Computed values

crystal & symmetry & case & functional & remark & result \\
\hline
Rh$_2$Cu & P$\bar{3}$m1 & on the lattice of IrRh2 & vdW-DF2 & - & density of electronic states g(E) within roughly 0.2 eV on either side of the Fermi level 1.570 states/eV per atom; ⟨v$_F$⟩ 3.014 10⁵ m/s \\
SnSc$_4$O$_8$ & C2/m & - & r²SCAN & doubtful & average electron effective mass 1.40 m₀ \\